DFT results

monoclinic HfO2(001) film on an amorphous SiO2 substrate, O atom (bonded to 3 Hf at 2.02 to 2.18 Å; 2.5 Å from the defect's centre; 3.2 Å into the monoclinic HfO2 from the interface) at an O vacancy (charge 0; 1.8 Å into the monoclinic HfO2 from the interface) in a stack by HSE06 ΔSCF (remark: atoms' shifts narrowly missed their lab check; one small model of the interface) → core-level O 1s binding-energy shift (relative to the same atom without the defect) 0.09 eV
adsorbate-free Ir (111) facet, O atom (in C4MoO4; bonded to C; O-C 1.17 Å; one of 2 alike) of reacted Mo(CO)6 (split into C4MoO4 (on Ir) and 2 × CO (on Ir)), adsorbed at an areal density of 0.98/nm² by r2SCAN ΔSCF on r2SCAN+rVV10 geometries (remark: not checked against measurements; other products may be lower) → core-level O 1s binding-energy shift (relative to O bonded to C in gaseous hexacarbonylmolybdenum, after adding the adsorbate-free surface's work function) -3.36 eV, initial-state part of the O 1s shift (relative to O bonded to C in gaseous hexacarbonylmolybdenum, after adding the adsorbate-free surface's work function) -0.74 eV, final-state (screening) part of the O 1s shift (relative to O bonded to C in gaseous hexacarbonylmolybdenum, after adding the adsorbate-free surface's work function) -2.62 eV
orthorhombic-phase (100) Hf0.5Zr0.5O2 on top of a-SiO2, O atom (bonded to 2 Hf at 2.02 to 2.37 Å and 1 Zr at 2.05 Å; 4.2 Å from the defect's centre; 2.9 Å into the orthorhombic Hf0.5Zr0.5O2 from the interface) at interstitial H (charge -1; 4.1 Å into the orthorhombic Hf0.5Zr0.5O2 from the interface) in a stack by PBEsol ΔSCF on HSE06 geometries (remark: atoms' shifts narrowly missed their lab check; one small model of the interface; the alloy is an ordered stand-in) → core-level O 1s binding-energy shift (relative to the mean line inside the orthorhombic Hf0.5Zr0.5O2 without the defect) -0.63 eV, initial-state part of the O 1s shift (relative to the mean line inside the orthorhombic Hf0.5Zr0.5O2 without the defect) -0.61 eV, final-state (screening) part of the O 1s shift (relative to the mean line inside the orthorhombic Hf0.5Zr0.5O2 without the defect) -0.02 eV
amorphous Al2O3 on amorphous SiO2, O atom (bonded to 1 Si at 1.59 Å and 1 Al at 1.78 Å with an angle of 132°; 2.7 Å from the defect's centre; 1.3 Å into the amorphous SiO2 from the interface) at an O vacancy (charge 0; 1.2 Å into the amorphous Al2O3 from the interface) in a stack by HSE06 ΔSCF (remark: atoms' shifts narrowly missed their lab check; one small model of the interface; includes this model's interface dipole) → core-level O 1s binding-energy shift (relative to the mean line inside the amorphous Al2O3 without the defect) -1.14 eV
amorphous indium zinc oxide with an atomic In:Zn ratio of 1:1, O atom (neighbours Zn at 2.01 Å (which has 4 O), In at 2.07 Å (4 O), In at 2.20 Å (6 O); 2.69 Å from the defect) at an O vacancy (charge +2; the missing O was bonded to 2 In and 2 Zn; nearest metals Zn at 2.1 Å, In at 2.3 Å, In at 2.5 Å, Zn at 3.0 Å and Zn at 3.1 Å) by LAK ΔSCF on r2SCAN geometries (remark: not checked against measurements; a learned potential made the glass; without the cell's charged background, about 0.2 eV higher per unit of positive charge) → core-level O 1s binding-energy shift (relative to its element's mean in the defect-free film) 0.27 eV
bare Cu(111), O atom (in OH; bonded to H, and to 3 Cu of the surface) of reacted H2O2 (split into 2 × OH (on Cu)), coverage 1.14 per nm² by RPBE ΔSCF on r2SCAN+rVV10 geometries (remark: not checked against measurements; other products may be lower) → core-level O 1s binding-energy shift (relative to O bonded to H and O in gaseous H2O2, after adding the adsorbate-free surface's work function) -5.07 eV
zircon-type ZrSiO4, oxygen–silicon divacancy (V_O–V_Si), charge -2, atom: O with 2 Zr at 1.92 to 2.02 Å, 1.7 Å from the defect by r2SCAN ΔSCF (remark: such values missed their lab check) → core-level O 1s binding-energy shift (relative to the perfect crystal) -2.81 eV, initial-state part of the O 1s shift (relative to the perfect crystal) -2.16 eV, final-state (screening) part of the O 1s shift (relative to the perfect crystal) -0.65 eV
amorphous InGaZnO4, O atom (neighbours Ga at 1.86 Å (which has 5 O), Ga at 2.01 Å (5 O), In at 2.11 Å (5 O); H at 2.21 Å; 2.21 Å from the defect) at an O vacancy holding one H (charge -1; as H on metal; the missing O was bonded to 1 In, 1 Ga and 1 Zn; nearest metals In at 1.5 Å, Ga at 1.6 Å, Ga at 2.6 Å, Ga at 3.5 Å and Ga at 3.6 Å) by LAK ΔSCF on r2SCAN geometries (remark: not checked against measurements; a learned potential made the glass; the structure isn't a minimum in HSE06; metals trap two of the electrons, and in HSE06 such forms are almost never as stable as charge +1; without the cell's charged background, about 0.2 eV higher per unit of positive charge) → core-level O 1s binding-energy shift (relative to its element's mean in the defect-free film) -0.95 eV
amorphous Ga2O3, O atom (of a hydroxyl; neighbours Ga at 1.86 Å (which has 4 O), Ga at 1.96 Å (5 O); H at 0.994 Å; 0.99 Å from the defect) at interstitial H (charge +1; as a hydroxyl; nearest metals Ga at 2.4 Å, Ga at 2.5 Å, Ga at 2.6 Å, Ga at 2.7 Å and Ga at 3.2 Å) by LAK ΔSCF on r2SCAN geometries (remark: a learned potential made the glass; without the cell's charged background, about 0.2 eV higher per unit of positive charge) → core-level O 1s binding-energy shift (relative to its element's mean in the defect-free film) 1.56 eV
HfO2-covered, indium-terminated InP(001), O atom (bonded to 2 Hf at 1.90 to 2.02 Å with an angle of 120°; 4.6 Å into the amorphous HfO2 from the interface) in a stack by PBEsol ΔSCF on HSE06 geometries (remark: atoms' shifts narrowly missed their lab check; one small model of the interface) → core-level O 1s binding-energy shift (relative to the mean line inside the amorphous HfO2) -0.86 eV, initial-state part of the O 1s shift (relative to the mean line inside the amorphous HfO2) -0.76 eV, final-state (screening) part of the O 1s shift (relative to the mean line inside the amorphous HfO2) -0.10 eV
amorphous In-Ga-Zn-O (In:Ga:Zn = 4:2:3), O atom (neighbours Zn at 2.02 Å (which has 5 O), In at 2.09 Å (4 O), In at 2.32 Å (5 O), In at 2.33 Å (5 O); 2.53 Å from the defect) at an O vacancy (charge +2; the missing O was bonded to 1 In, 1 Ga and 1 Zn; nearest metals Zn at 2.1 Å, Ga at 2.4 Å, In at 2.5 Å, In at 3.0 Å and Zn at 3.0 Å) by r2SCAN ΔSCF (remark: not checked against measurements; a learned potential made the glass; without the cell's charged background, about 0.2 eV higher per unit of positive charge) → core-level O 1s binding-energy shift (relative to its element's mean in the defect-free film) 0.12 eV
amorphous In-Zn oxide (In:Zn = 2:1), O atom (neighbours In at 2.08 Å (which has 6 O), In at 2.10 Å (5 O), In at 2.14 Å (5 O); 2.88 Å from the defect) at an O vacancy (charge 0; the missing O was bonded to 3 In; nearest metals In at 1.6 Å, In at 2.0 Å, In at 2.3 Å, In at 3.6 Å and In at 3.6 Å) by r2SCAN ΔSCF (remark: not checked against measurements; a learned potential made the glass; it may ionize in a larger cell) → core-level O 1s binding-energy shift (relative to its element's mean in the defect-free film) -0.19 eV
Si(100)-(2×1), with one NH2 and one H on each dimer, and every NH2 on the same side of the row, O atom (bonded to 2 Si of the surface) of reacted MoO2Cl2 (split into Cl2MoO (on N) and O (on Si)), coverage 0.85 per nm² by HSE06 ΔSCF on r2SCAN+rVV10 geometries (remark: not checked against measurements; other products may be lower) → core-level O 1s binding-energy shift (relative to O bonded to Mo in gaseous MoO2Cl2) -2.93 eV
alpha-quartz SiO2, sulfur dopant on an oxygen site complexed with interstitial hydrogen (S_O–H_i), charge -1, atom: O with 2 Si at 1.58 to 1.64 Å, 2.2 Å from the defect by PBEsol ΔSCF on r2SCAN geometries (remark: such values missed their lab check) → core-level O 1s binding-energy shift (relative to the perfect crystal) -1.77 eV
ordered Hf0.5Zr0.5O2 in Pc, yttrium dopant on a hafnium site (Y_Hf), polar orthorhombic phase, Hf and Zr in alternate (001) planes, charge -1, atom: O with 1 Zr at 2.06 Å, 1 Hf at 2.07 Å and 1 Y at 2.16 Å, 2.2 Å from the defect by PBEsol ΔSCF on r2SCAN geometries (remark: such values missed their lab check) → core-level O 1s binding-energy shift (relative to the same site in the perfect crystal) -0.39 eV, core-level O 1s binding-energy shift (relative to the mean over O's sites in the perfect crystal) -0.61 eV
amorphous gallium zinc oxide with an atomic Ga:Zn ratio of 5:1, O atom (neighbours Ga at 1.84 Å (which has 5 O), Zn at 1.87 Å (4 O), Ga at 1.87 Å (5 O); 2.74 Å from the defect) at an O vacancy holding one H (charge +1; as H on metal; the missing O was bonded to 3 Ga; nearest metals Ga at 1.8 Å, Ga at 2.0 Å, Ga at 2.0 Å, Zn at 3.2 Å and Ga at 3.4 Å) by LAK ΔSCF on r2SCAN geometries (remark: not checked against measurements; a learned potential made the glass; includes a lasting rearrangement of the glass; without the cell's charged background, about 0.2 eV higher per unit of positive charge) → core-level O 1s binding-energy shift (relative to its element's mean in the defect-free film) -0.81 eV
Hf0.5Zr0.5O2 on SiO2/Si(001), O atom (bonded to 1 Hf at 2.02 Å and 2 Zr at 2.16 to 2.23 Å; 1.9 Å into the amorphous Hf0.5Zr0.5O2 from the SiO2/Hf0.5Zr0.5O2 interface nearest the channel's lower face) in a stack by PBEsol ΔSCF on HSE06 geometries (remark: atoms' shifts narrowly missed their lab check; one small model of the interface; a final state kept from drawing electrons into an empty level; includes this model's interface dipole) → core-level O 1s binding-energy shift (relative to the mean line inside the amorphous SiO2 on the channel's upper face) -1.76 eV, initial-state part of the O 1s shift (relative to the mean line inside the amorphous SiO2 on the channel's upper face) -0.36 eV, final-state (screening) part of the O 1s shift (relative to the mean line inside the amorphous SiO2 on the channel's upper face) -1.40 eV
TiN(111)–monoclinic HfO2(001)–TiN(111) sandwich structure, O atom (bonded to 3 Hf at 2.00 to 2.14 Å; 3.1 Å into the monoclinic HfO2(001) from the electrode's outer plane) in a stack by PBEsol ΔSCF on r2SCAN geometries (remark: atoms' shifts narrowly missed their lab check; one small model of the interface; the shift's zero is unsure by a few tenths of an eV) → core-level O 1s binding-energy shift (relative to the mean line 3 to 5.5 Å from the metal in the monoclinic HfO2(001)) -0.47 eV, initial-state part of the O 1s shift (relative to the mean line 3 to 5.5 Å from the metal in the monoclinic HfO2(001)) -0.39 eV, final-state (screening) part of the O 1s shift (relative to the mean line 3 to 5.5 Å from the metal in the monoclinic HfO2(001)) -0.08 eV
monoclinic ZrO2 in P2_1/c, silicon dopant on a zirconium site complexed with a vacancy on the oxygen sublattice (Si_Zr–V_O), charge +2, on the O site with 4 Zr at 2.15 to 2.27 Å and the O site with 3 Zr at 2.05 to 2.16 Å, atom: O with 1 Si at 1.70 Å and 2 Zr at 2.17 to 2.69 Å, part of the defect by PBEsol ΔSCF on r2SCAN geometries (remark: such values missed their lab check) → core-level O 1s binding-energy shift (relative to the mean over O's sites in the perfect crystal) 1.06 eV
bare RuAl(110) surface, O atom (bonded to C, and to Ru of the surface; one of 3 alike) of intact adsorbed tricarbonyl(2,3-dimethylbutadiene)ruthenium, adsorbed at an areal density of 1.00/nm² by PBEsol ΔSCF on r2SCAN+rVV10 geometries (remark: not checked against measurements; at best metastable, as a reacted form is lower) → core-level O 1s binding-energy shift (relative to O bonded to C in gaseous Ru(dmbd)(CO)3, after adding the adsorbate-free surface's work function) -3.25 eV
amorphous In-Ga-Zn-O (In:Ga:Zn = 5:1:3), O atom (neighbours Zn at 1.86 Å (which has 3 O), Zn at 2.03 Å (5 O), In at 2.18 Å (6 O), In at 2.22 Å (6 O); 3.01 Å from the defect) at an O vacancy holding one H (charge +1; as H on metal; the missing O was bonded to 1 Ga and 2 Zn; nearest metals Ga at 1.9 Å, Zn at 2.0 Å, Zn at 2.3 Å, In at 3.0 Å and Ga at 3.4 Å) by r2SCAN ΔSCF (remark: not checked against measurements; a learned potential made the glass; without the cell's charged background, about 0.2 eV higher per unit of positive charge) → core-level O 1s binding-energy shift (relative to its element's mean in the defect-free film) 0.29 eV
SiO2/relaxed Si0.5Ge0.5(001), O atom (bonded to 2 Si at 1.62 to 1.63 Å with an angle of 137°; 5.7 Å into the amorphous SiO2 from the interface) in a stack by r2SCAN ΔSCF on HSE06 geometries (remark: atoms' shifts narrowly missed their lab check; one small model of the interface; the alloy is an ordered stand-in) → core-level O 1s binding-energy shift (relative to the mean line inside the amorphous SiO2) -0.01 eV
SiO2 on (001) silicon (model 2), O atom (bonded to 2 Si at 1.62 to 1.64 Å with an angle of 144°; 3.5 Å from the defect's centre; 2.8 Å into the Si from the interface) at a regular Si-Si bond with added H (charge 0; spin moment 1 μB; 1.8 Å into the Si from the interface) in a stack by HSE06 ΔSCF (remark: atoms' shifts narrowly missed their lab check; one small model of the interface; the mean of any spin-split line; atoms move off their sites; the passivant doesn't stay bonded at the defect; the named bond stays whole, and another breaks) → core-level O 1s binding-energy shift (relative to the same atom without the defect) -0.15 eV
monoclinic HfO2 in P21/c, Ag on Hf's site, charge -1, atom: O with 3 Hf at 2.04 to 2.16 Å, 3.0 Å from the defect by HSE06 ΔSCF on r2SCAN geometries (remark: such values missed their lab check) → core-level O 1s binding-energy shift (relative to the same site in the perfect crystal) -1.04 eV, core-level O 1s binding-energy shift (relative to the mean over O's sites in the perfect crystal) -0.78 eV
amorphous In-Ga-Zn-O (In:Ga:Zn = 3:1:2), O atom (neighbours Zn at 1.95 Å (which has 4 O), Zn at 2.07 Å (4 O), In at 2.18 Å (5 O), In at 2.22 Å (5 O)), defect-free, melt-quenched sample 6 by r2SCAN ΔSCF (remark: not checked against measurements; a learned potential made the glass) → core-level O 1s binding-energy shift (relative to its element's mean in the defect-free film) 0.26 eV
bare Mo(110), O atom (bonded to C and Hf, and to Mo of the surface; one of 3 alike) of intact adsorbed Hf(OMe)4, coverage 0.89 per nm² by r2SCAN ΔSCF on r2SCAN+rVV10 geometries (remark: not checked against measurements) → core-level O 1s binding-energy shift (relative to O bonded to C and Hf in gaseous Hf(OMe)4, after adding the adsorbate-free surface's work function) -0.68 eV, initial-state part of the O 1s shift (relative to O bonded to C and Hf in gaseous Hf(OMe)4, after adding the adsorbate-free surface's work function) 1.88 eV, final-state (screening) part of the O 1s shift (relative to O bonded to C and Hf in gaseous Hf(OMe)4, after adding the adsorbate-free surface's work function) -2.56 eV
amorphous Al2O3 sandwiched between Mo(110) electrodes with 6.2 additional O atoms/nm², O atom (bonded to 3 Al at 1.76 to 2.03 Å; 2.7 Å from the defect's centre; 5.3 Å into the amorphous Al2O3 from the electrode's outer plane) at interstitial O (3.5 Å into the amorphous Al2O3 from the electrode's outer plane) in a stack by LAK ΔSCF on r2SCAN geometries (remark: atoms' shifts narrowly missed their lab check; one small model of the interface; the stack has a lower, rebuilt form; includes a wider rearrangement of the stack) → core-level O 1s binding-energy shift (relative to the same atom without the defect) -0.69 eV
adsorbate-free Rh (111) facet, O atom (bonded to H and C) of intact adsorbed HCOOH, adsorbed at an areal density of 1.01/nm² by PBEsol ΔSCF on r2SCAN+rVV10 geometries (remark: not checked against measurements; at best metastable, as a reacted form is lower) → core-level O 1s binding-energy shift (relative to O bonded to H and C in gaseous HCOOH, after adding the adsorbate-free surface's work function) -2.38 eV
amorphous In-Ga-Zn-O (In:Ga:Zn = 2:1:1), O atom (neighbours Ga at 1.89 Å (which has 4 O), In at 2.07 Å (4 O), In at 2.30 Å (6 O); 2.07 Å from the defect) at an O vacancy (charge +2; the missing O was bonded to 4 In; nearest metals In at 2.1 Å, In at 2.2 Å, In at 2.6 Å, In at 2.9 Å and In at 3.5 Å) by r2SCAN ΔSCF (remark: not checked against measurements; a learned potential made the glass; without the cell's charged background, about 0.2 eV higher per unit of positive charge) → core-level O 1s binding-energy shift (relative to its element's mean in the defect-free film) 0.44 eV
amorphous gallium zinc oxide with an atomic Ga:Zn ratio of 1:1, O atom (neighbours Ga at 1.87 Å (which has 4 O), Ga at 1.90 Å (5 O), Zn at 1.96 Å (4 O)), defect-free, melt-quenched sample 2 by HSE06 ΔSCF on r2SCAN geometries (remark: not checked against measurements; a learned potential made the glass) → core-level O 1s binding-energy shift (relative to its element's mean in the defect-free film) -0.47 eV
hydroxylated hexagonal La2O3(0001), with 10.0 OH per nm², surface O atom (bonded to H and 2 La, and to Hf of the adsorbate; level with the adsorbate-free surface's top heavy atom) beside the adsorbed product of the step O-H* + O-Hf(NEtMe)3* → (O)2Hf(NEtMe)2* + HNEtMe (earlier: Hf(NEtMe)4 binds at O-H and loses NEtMe as HNEtMe), coverage 0.83 per nm² by PBEsol ΔSCF on r2SCAN+rVV10 geometries (remark: its lab check passed, but had no case like this; one of several forms of this termination; the surface is metastable, as it has a lower form; the substrate's O line converged slowly; the product may have lower forms; a little less sure, as it converged slowly) → core-level O 1s binding-energy shift (relative to the substrate's own line) 2.56 eV
bare NiAl(110) surface, O atom (in C2H3O; bonded to C, and to Al of the surface; accepting an H bond from O) of reacted acetic acid (split into C2H3O (on Al and Ni) and OH (on Al and Ni)), adsorbed at an areal density of 1.08/nm² by r2SCAN ΔSCF on r2SCAN+rVV10 geometries (remark: not checked against measurements; other products may be lower) → core-level O 1s binding-energy shift (relative to O bonded to C in gaseous AcOH, after adding the adsorbate-free surface's work function) -1.94 eV, initial-state part of the O 1s shift (relative to O bonded to C in gaseous AcOH, after adding the adsorbate-free surface's work function) 1.83 eV, final-state (screening) part of the O 1s shift (relative to O bonded to C in gaseous AcOH, after adding the adsorbate-free surface's work function) -3.77 eV